DFT results

crystal	system	functional	remark	computed ε̄ − EV of the second-lowest in-gap impurity band [eV]	computed lower band edge of the next-to-lowest impurity band in the gap, above EV [eV]	computed E_top of the second-lowest in-gap impurity band − E_VBM [eV]	occupation fraction of the 2nd-lowest gap-state impurity band [%]	share on Se of the second-lowest impurity band in the gap [%]	percentage of the second-lowest in-gap impurity band on the neighbors of Se [%]
cubic In2O3 (space group Ia-3) in which Se replaces 2.08% of the O atoms (9.5×10²⁰ cm⁻³)	neutral dopants in a periodic supercell, undoped r2SCAN lattice parameters, without SOC	TASK on r2SCAN geometries	not checked against measurements	0.50	0.46	0.54	100	26	9